Simulation summary

wurtzite-type AlN with scandium substituted on 33.3% of the cation sites, (0001) film at +2% biaxial strain, one quasi-random Al32Sc16N48 cell, single domain by r²SCAN (remark: not checked against measurements) -> piezoelectric constant d33,f of a clamped film (along its normal) 19.09 pm/V
polar orthorhombic (Pca21) HfO2 with Al on 6.25% of the cation sites and compensating vacancies on 1.56% of the O sites, (001) film at -3% biaxial strain, one quasi-random Hf30Al2O63 cell, single domain, axis 1 the long one and 3 along the polarization as counted from fluorite by r2SCAN+rVV10 (remark: not checked against measurements) -> piezoelectric constant d33,f of a clamped film (along its normal) -0.20 pm/V
ZrO₂:Ti (Pca2₁, Ti on 12.5% of cation sites), (111) film at 0% biaxial strain, one quasi-random Zr28Ti4O64 cell, single domain, axis 1 the long one and 3 along the polarization as counted from fluorite by GGA-PBEsol (remark: not checked against measurements) -> piezoelectric constant d33,f of a clamped film (along its normal) -4.08 pm/V
w-Al₀.₇₅Sc₀.₂₅N with 6.25% Zr and 2.08% compensating vacancies on the cation sublattice, (0001) film at -2% biaxial strain, one quasi-random Al32Sc12Zr3N48 cell, single domain by GGA-PBEsol (remark: the same calculation in r2SCAN+rVV10 missed its lab check) -> piezoelectric constant d33,f of a clamped film (along its normal) 10.88 pm/V
wurtzite-type AlN with boron substituted on 16.7% of the cation sites, (0001) film at -1% biaxial strain, one quasi-random Al40B8N48 cell, single domain by r²SCAN (remark: the same calculation in r2SCAN+rVV10 missed its lab check; functionals disagree widely) -> piezoelectric constant d33,f of a clamped film (along its normal) 1.45 pm/V
polar orthorhombic (Pca21) ZrO₂, (001) film at +1% biaxial strain, single domain, axis 1 the long one and 3 along the polarization as counted from fluorite by GGA-PBEsol (remark: not checked against measurements) -> piezoelectric constant d33,f of a clamped film (along its normal) -5.40 pm/V
polar Pca2₁ phase of ZrO₂ with 6.25 cat.% In and compensating vacancies on 1.56% of O sites, (111) film at -2% biaxial strain, one quasi-random Zr30In2O63 cell, single domain, axis 1 the long one and 3 along the polarization as counted from fluorite by r2SCAN+rVV10 (remark: not checked against measurements) -> piezoelectric constant d33,f of a clamped film (along its normal) -3.72 pm/V
polar Pca2₁ phase of ZrO₂ with 3.12 cat.% Ba and compensating vacancies on 1.56% of O sites, (111) film at -2% biaxial strain, one quasi-random Zr31BaO63 cell, single domain, axis 1 the long one and 3 along the polarization as counted from fluorite by DFT-LDA (remark: not checked against measurements) -> piezoelectric constant d33,f of a clamped film (along its normal) -4.10 pm/V
polar Pca2₁ phase of Hf₀.₅Zr₀.₅O₂ with 3.12 cat.% Ca and compensating vacancies on 1.56% of O sites, (001) film at -1% biaxial strain, one quasi-random Zr16Hf15CaO63 cell, single domain, axis 1 the long one and 3 along the polarization as counted from fluorite by r²SCAN (remark: not checked against measurements) -> piezoelectric constant d33,f of a clamped film (along its normal) -2.24 pm/V
wurtzite ZnO with Ca on 8.33% of the cation sites, (0001) film at 0% biaxial strain, one quasi-random Zn44Ca4O48 cell, single domain by r²SCAN (remark: the same calculation in r2SCAN+rVV10 missed its lab check) -> piezoelectric constant d33,f of a clamped film (along its normal) 7.74 pm/V
wurtzite AlN with Lu on 16.7% of the cation sites, (0001) film at -1% biaxial strain, one quasi-random Al40Lu8N48 cell, single domain by r2SCAN+rVV10 (remark: this method missed its lab check) -> piezoelectric constant d33,f of a clamped film (along its normal) 5.12 pm/V
wurtzite AlN with Gd on 16.7% of the cation sites, (0001) film at +3% biaxial strain, one quasi-random Al40Gd8N48 cell, single domain by r2SCAN+rVV10 (remark: this method missed its lab check) -> piezoelectric constant d33,f of a clamped film (along its normal) 8.51 pm/V
wurtzite GaN with Y on 33.3% of the cation sites, (0001) film at +2% biaxial strain, one quasi-random Ga32Y16N48 cell, single domain by r2SCAN+rVV10 (remark: this method missed its lab check) -> piezoelectric constant d33,f of a clamped film (along its normal) 10.59 pm/V
polar Pca2₁ phase of HfO₂ with 6.25 cat.% Ca and compensating vacancies on 3.12% of O sites, (001) film at 0% biaxial strain, one quasi-random Hf30Ca2O62 cell, single domain, axis 1 the long one and 3 along the polarization as counted from fluorite by DFT-LDA (remark: not checked against measurements) -> piezoelectric constant d33,f of a clamped film (along its normal) -3.23 pm/V
polar Pca2₁ phase of ZrO₂ with 6.25 cat.% Mg and compensating vacancies on 3.12% of O sites, (111) film at 0% biaxial strain, one quasi-random Zr30Mg2O62 cell, single domain, axis 1 the long one and 3 along the polarization as counted from fluorite by r2SCAN+rVV10 (remark: not checked against measurements) -> piezoelectric constant d33,f of a clamped film (along its normal) 2.78 pm/V
polar orthorhombic (Pca21) ZrO2 with Sr on 3.12% of the cation sites and compensating vacancies on 1.56% of the O sites, (001) film at 0% biaxial strain, one quasi-random Zr31SrO63 cell, single domain, axis 1 the long one and 3 along the polarization as counted from fluorite by r²SCAN (remark: not checked against measurements) -> piezoelectric constant d33,f of a clamped film (along its normal) -3.85 pm/V
polar orthorhombic (Pca21) HfO2 with Y on 6.25% of the cation sites and Nb on 6.25% of the cation sites, (001) film at 0% biaxial strain, one quasi-random Hf28Y2Nb2O64 cell, single domain, axis 1 the long one and 3 along the polarization as counted from fluorite by r²SCAN (remark: not checked against measurements) -> piezoelectric constant d33,f of a clamped film (along its normal) -3.42 pm/V
orthorhombic Pca2_1 ZrO₂ with Gd and Ti on 6.25% and 3.12% of the cation sites and compensating V_O on 1.56% of the O sites, stress-free, one quasi-random Zr29Gd2TiO63 cell, single domain, axis 1 the long one and 3 along the polarization as counted from fluorite by HSE (remark: not checked against measurements) -> piezoelectric constant d33,f of a clamped film (along c) -5.56 pm/V
wurtzite-type GaN with lanthanum substituted on 16.7% of the cation sites, (0001) film at -3% biaxial strain, one quasi-random Ga40La8N48 cell, single domain by DFT-LDA (remark: the same calculation in r2SCAN+rVV10 missed its lab check) -> piezoelectric constant d33,f of a clamped film (along its normal) 1.82 pm/V
wurtzite-type ZnO with magnesium substituted on 33.3% of the cation sites, (0001) film at -2% biaxial strain, one quasi-random Zn32Mg16O48 cell, single domain by r²SCAN (remark: the same calculation in r2SCAN+rVV10 missed its lab check) -> piezoelectric constant d33,f of a clamped film (along its normal) 4.58 pm/V
wurtzite-type Al₀.₆₇Sc₀.₃₃N with lanthanum substituted on 16.7% of the cation sites, (0001) film at +2% biaxial strain, one quasi-random Al24Sc16La8N48 cell, single domain by r²SCAN (remark: the same calculation in r2SCAN+rVV10 missed its lab check) -> piezoelectric constant d33,f of a clamped film (along its normal) 13.24 pm/V
polar orthorhombic (Pca21) Hf₀.₅Zr₀.₅O₂, (001) film at +2% biaxial strain, one quasi-random Hf16Zr16O64 cell, single domain, axis 1 the long one and 3 along the polarization as counted from fluorite by DFT-LDA (remark: not checked against measurements) -> piezoelectric constant d33,f of a clamped film (along its normal) -6.19 pm/V
polar orthorhombic (Pca21) ZrO₂ with Ba on 6.25% of the cation sites and W on 6.25% of the cation sites, stress-free, one quasi-random Zr28Ba2W2O64 cell, single domain, axis 1 the long one and 3 along the polarization as counted from fluorite by GGA-PBEsol (remark: not checked against measurements; functionals disagree widely) -> piezoelectric constant d33,f of a clamped film (along c) -8.68 pm/V
wurtzite-type GaN with gadolinium substituted on 50% of the cation sites, stress-free, one quasi-random Ga24Gd24N48 cell, single domain by DFT-LDA (remark: the same calculation in r2SCAN+rVV10 missed its lab check) -> piezoelectric constant d33,f of a clamped film (along c) 13.40 pm/V
polar Pca2₁ phase of Hf₀.₅Zr₀.₅O₂ with 3.12 cat.% Zn and compensating vacancies on 1.56% of O sites, (001) film at -2% biaxial strain, one quasi-random Zr16Hf15ZnO63 cell, single domain, axis 1 the long one and 3 along the polarization as counted from fluorite by r2SCAN+rVV10 (remark: not checked against measurements) -> piezoelectric constant d33,f of a clamped film (along its normal) -1.85 pm/V
polar orthorhombic (Pca21) ZrO2 with uncompensated vacancies on 1.56% of the O sites, (111) film at 0% biaxial strain, Zr32O63 cell, single domain, axis 1 the long one and 3 along the polarization as counted from fluorite by DFT-LDA (remark: not checked against measurements) -> piezoelectric constant d33,f of a clamped film (along its normal) -1.90 pm/V
magnesium- and tantalum-codoped wurtzite AlN, with 16.7% and 8.33% of cation sites occupied, respectively, (0001) film at +3% biaxial strain, one quasi-random Al36Mg8Ta4N48 cell, single domain by DFT-LDA (remark: the same calculation in r2SCAN+rVV10 missed its lab check) -> piezoelectric constant d33,f of a clamped film (along its normal) 17.87 pm/V
polar orthorhombic (Pca21) Hf0.5Zr0.5O2 with Er on 6.25% of the cation sites and compensating vacancies on 1.56% of the O sites, (111) film at 0% biaxial strain, one quasi-random Hf15Zr15Er2O63 cell, single domain, axis 1 the long one and 3 along the polarization as counted from fluorite by GGA-PBEsol (remark: not checked against measurements) -> piezoelectric constant d33,f of a clamped film (along its normal) -1.75 pm/V
wurtzite-type AlN with gadolinium substituted on 33.3% of the cation sites, (0001) film at -3% biaxial strain, one quasi-random Al32Gd16N48 cell, single domain by r²SCAN (remark: the same calculation in r2SCAN+rVV10 missed its lab check) -> piezoelectric constant d33,f of a clamped film (along its normal) 3.37 pm/V
magnesium- and silicon-codoped wurtzite AlN, with 16.7% and 16.7% of cation sites occupied, respectively, (0001) film at -2% biaxial strain, one quasi-random Al32Mg8Si8N48 cell, single domain by GGA-PBEsol (remark: the same calculation in r2SCAN+rVV10 missed its lab check) -> piezoelectric constant d33,f of a clamped film (along its normal) 3.07 pm/V
wurtzite AlN with oxygen substituted on 6.25% of anion sites and a compensating cation-vacancy concentration of 2.08% of cation sites, (0001) film at +2% biaxial strain, Al47N45O3 cell, single domain by DFT-LDA (remark: the same calculation in r2SCAN+rVV10 missed its lab check) -> piezoelectric constant d33,f of a clamped film (along its normal) 7.10 pm/V
polar Pca2₁ phase of ZrO₂ with 6.25 cat.% Sc and compensating vacancies on 1.56% of O sites, (001) film at +2% biaxial strain, one quasi-random Zr30Sc2O63 cell, single domain, axis 1 the long one and 3 along the polarization as counted from fluorite by DFT-LDA (remark: not checked against measurements) -> piezoelectric constant d33,f of a clamped film (along its normal) -6.22 pm/V